Simulation summary

HSE predicts that a Si dangling bond (backed by two Si and one Ge, a centre of the Pb family) near the interface of SiO2 on Si0.75Ge0.25(001) strained to Si (0.9 Å into the Si0.75Ge0.25 from interface 1, total charge 0, reaction: Si-H + HF → Si-F + H2) (remark: one path at one site in one model; not checked against measurements) has an energy of the initial state relative to the neutral passivated site alone and HF in the gas of -0.16 eV, an energy of the transition state relative to the neutral passivated site alone and HF in the gas of 1.46 eV and a reaction energy from separated reactants to separated products of -0.77 eV.
HISS predicts that a threefold-coordinated Si atom (O_3≡Si•) near the interface of SiO2 on polar 4H-SiC faces (4.6 Å into the amorphous SiO2 from interface 1, the Si face, (0001), of 4H-SiC against SiO2, total charge 0, reaction: Si-H + HF → Si-F + H2) (remark: one path at one site in one model; not checked against measurements) has an energy of the initial state relative to the neutral passivated site alone and HF in the gas of -0.20 eV, an energy of the transition state relative to the neutral passivated site alone and HF in the gas of 1.61 eV, an energy of the final state relative to the neutral passivated site alone and HF in the gas of -1.25 eV and a reaction energy from separated reactants to separated products of -1.30 eV.